| crystal | space group | case | functional | remark | result | lab value |
|---|---|---|---|---|---|---|
| orthorhombic NGO | - | temp. 600 K | DFT-r2SCAN | - | κ$_{lat}$ (a axis) 2.9 W/mK; κ$_{L}$ along b 3.5 W/mK; lattice thermal conductivity along the c axis 3.6 W/mK | - |
| sodium tantalum chloride (NaTaCl$_{6}$) | P2$_{1}$/c, #14 | - | r²SCAN+rVV10 | - | E above hull 0.0 meV atom⁻¹; atomization energy per atom 3.96 eV atom⁻¹; ρ$_{calc}$ 3.44 g cm⁻³; formation energy with SOC -1.791 eV atom⁻¹ | NaTaCl6 (phase not stated): formation enthalpy = -1288.6 kJ/mol (single crystal, 298 K) |
| Hf3Te2 | I4/mmm | Te 3d core level, reference: NiTe2, in space group 164 | DFT-r2SCAN | - | E$_{B}$ referred to the Fermi level 572.87 eV; XPS chemical shift 0.25 eV; initial-state core-level shift -0.41 eV; final-state screening contribution to the chemical shift 0.66 eV | - |
| ordered GeTe$_{0.5}$Se$_{0.5}$ | Pmc2$_{1}$, #26 | - | r²SCAN+rVV10 and r²SCAN | signs depend on the cell's orientation | piezoelectric stress coefficient e$_{15}$ -3.35 C/m²; piezoelectric stress coefficient e$_{24}$ -3.42 C/m²; piezoelectric stress coefficient e$_{31}$ -0.90 C/m²; piezoelectric stress coefficient e$_{32}$ 0.15 C/m²; piezoelectric stress coefficient e$_{33}$ -0.31 C/m² | - |
| calcium hydrogen difluoride (Ca(HF$_{2}$)$_{2}$) | Fddd, #70 | electrons | HSE06 with spin–orbit coupling | - | absolute Seebeck coefficient S(T = 600 K) at doping level N = 1e+18 cm⁻³ -511 μV K⁻¹; absolute Seebeck coefficient S(T = 600 K) at doping level N = 1e+19 cm⁻³ -315 μV K⁻¹; absolute Seebeck coefficient S(T = 600 K) at doping level N = 1e+20 cm⁻³ -137 μV K⁻¹ | - |
| BaSrMnS$_{3}$ | Pnma, #62 | - | DFT-HSE06 | - | high-frequency dielectric constant 4.82; RI 2.20; optical birefringence 0.006; electronic zero-frequency reflectivity R(0) 0.140; electronic polarisability 20.3 Å³ per formula unit | - |
| SrTi2O5 | C2 | - | DFT-r2SCAN | signs depend on the cell's orientation | Pockels tensor component r$_{22}$ 16.1 pm/V; Pockels tensor component r$_{43}$ 11.7 pm/V; Pockels tensor component r$_{32}$ 3.83 pm/V; Pockels tensor component r$_{12}$ 3.51 pm/V; Pockels tensor component r$_{63}$ 3.37 pm/V; Pockels tensor component r$_{61}$ 1.94 pm/V | - |
| MgFeGaO$_{4}$ | Imma, #74 | temp. 600 K | r²SCAN+U | - | ω at 50% κ$_{ph}$ accumulation 74 cm-1; ω at 90% κ$_{ph}$ accumulation 156 cm-1 | - |
| YPd2Ge2 | I4/mmm | - | DFT-r2SCAN | - | single-axis rms displacement u$_{rms}$ (Y, 298 K) 0.091 Å; single-axis rms displacement u$_{rms}$ (Pd, 298 K) 0.099 Å; single-axis rms displacement u$_{rms}$ (Ge, 298 K) 0.091 Å | - |
| terbium metaborate (TbB$_{3}$O$_{6}$) | Pbcn, #60 | temp. 300 K | DFT-r2SCAN | - | lattice thermal conductivity along the a axis within a single 100 nm grain 2.6 W/mK; κ$_{L}$ along b in a single 100 nm grain 3.4 W/mK; c-axis κ$_{ph}$ within one 100 nm crystallite 7.3 W/mK | - |
| KZn₄(BO₃)₃ | P2/c | - | DFT-r2SCAN | without LO-TO splitting | highest optical phonon frequency at Γ 1402 cm-1 | - |
| Zn2FeWO6 | P1 | - | r²SCAN+U | without LO-TO splitting | highest optical phonon frequency at Γ 814 cm-1 | - |
| Cu2GeTe3 | Imm2 | electrons | r²SCAN with spin–orbit coupling | The undoped crystal's own electrons and holes change the coefficient by 10 μV/K or more up to 10²⁰ per cm³ at 300 K, up to 10²¹ at 600 K and up to 10²¹ at 900 K, and the second set's often at heavier doping and lower temperature too. Those values, of which some even have their sign reversed, hang on the overlap, and on giving electrons and holes the same relaxation time. r2SCAN can close a real gap | absolute Seebeck coefficient S(T = 300 K) at doping level N = 1e+18 cm⁻³ -1 μV K⁻¹; absolute Seebeck coefficient S(T = 300 K) at doping level N = 1e+19 cm⁻³ -2 μV K⁻¹; absolute Seebeck coefficient S(T = 300 K) at doping level N = 1e+20 cm⁻³ -5 μV K⁻¹; absolute Seebeck coefficient S(T = 300 K) at doping level N = 1e+21 cm⁻³ -16 μV K⁻¹ | - |
| LaPtAlO6 | P312 | - | DFT-r2SCAN | - | ⟨ω$_{ph}$⟩ 364 cm-1; Debye temperature from the mean phonon frequency 697 K; maximum phonon gap 52 cm-1; zero-point energy correction 67.6 meV atom⁻¹; mass-specific isochoric heat capacity at 298 K 0.371 kJ/(kg K) | - |
| rock-salt EuTe | Fm-3m | - | r²SCAN+rVV10 | - | average on-site force constant of Eu 70 N/m; average on-site force constant of Te 76 N/m | - |
| LaAg$_{2}$O$_{4}$ | C2/c, #15 | temp. 300 K | DFT-r2SCAN | - | κ$_{lat}$ (a axis) 11 W/mK; κ$_{L}$ along b 11 W/mK; lattice thermal conductivity along the c axis 11 W/mK | - |
| Ca$_{4}$SiP$_{4}$ | P4$_{2}$/nmc, #137 | temp. 600 K | DFT-r2SCAN | - | cubic-to-harmonic force ratio in percent at classical thermal displacements 26; 4ph percentage of the scattering rate of heat-carrying modes 9; off-diagonal contribution to lattice thermal conductivity in percent 14 | - |
| GaTeCl | Pnnm, #58 | electrons | r²SCAN with spin–orbit coupling | - | absolute Seebeck coefficient S(T = 900 K) at doping level N = 1e+18 cm⁻³ -713 μV K⁻¹; absolute Seebeck coefficient S(T = 900 K) at doping level N = 1e+19 cm⁻³ -515 μV K⁻¹; absolute Seebeck coefficient S(T = 900 K) at doping level N = 1e+20 cm⁻³ -319 μV K⁻¹; absolute Seebeck coefficient S(T = 900 K) at doping level N = 1e+21 cm⁻³ -140 μV K⁻¹ | - |
| HfTa5C5 | C2/m | Ta 4f core level, reference: tantalum, in space group 229 | DFT-r2SCAN | - | E$_{B}$ referred to the Fermi level 23.13 eV; XPS chemical shift 1.53 eV; initial-state core-level shift 1.36 eV; final-state screening contribution to the chemical shift 0.17 eV | - |
| pyrope (Mg$_{3}$Al$_{2}$Si$_{3}$O$_{12}$) | - | temp. 600 K | DFT-r2SCAN | - | cubic-to-harmonic force ratio in percent at classical thermal displacements 17; 4ph percentage of the scattering rate of heat-carrying modes 16; off-diagonal contribution to lattice thermal conductivity in percent 74 | - |
| yttrium orthoaluminate (YAlO$_{3}$) | Imma, #74 | - | DFT-r2SCAN | - | E above hull 25 meV atom⁻¹; atomization energy per atom 6.86 eV atom⁻¹; ρ$_{calc}$ 5.38 g cm⁻³ | YAlO3 (orthorhombic perovskite, Pnma): density = 5.35 g/cm³ |
| Sr2LuNbO6 | P21/c | - | DFT-r2SCAN | - | single-axis rms displacement u$_{rms}$ (Sr, 298 K) 0.087 Å; single-axis rms displacement u$_{rms}$ (Lu, 298 K) 0.061 Å; single-axis rms displacement u$_{rms}$ (Nb, 298 K) 0.057 Å; single-axis rms displacement u$_{rms}$ (O, 298 K) 0.090 Å | - |
| Nb$_{3}$P | P4$_{2}$/n, #86 | - | DFT-PBEsol | - | ω$_{p}$ (E ∥ a) 2.1 eV; ω$_{p}$ (E ∥ c) 1.9 eV | - |
| ScAlWO$_{6}$ | P$\bar{3}$1c, #163 | temp. 600 K | DFT-r2SCAN | - | ω at 50% κ$_{ph}$ accumulation 72 cm-1; ω at 90% κ$_{ph}$ accumulation 233 cm-1 | - |